Task: estimate the PBEsol result for BeZn<sub>3</sub>Te<sub>4</sub> (space group P-4m2) (+2.4% biaxial strain in (100), no Poisson relaxation).
Answer: static permittivity 11.3